Calculated properties

Task: estimate the HSE06+D3 result for ordered BeTe₀.₅Se₀.₅ [I-42d].
Answer: computed min. direct gap 2.82 eV, computed SOC-corrected band gap 2.60 eV, ρ_calc 4.99 g/cc and energy above the convex hull of competing phases 25 meV atom⁻¹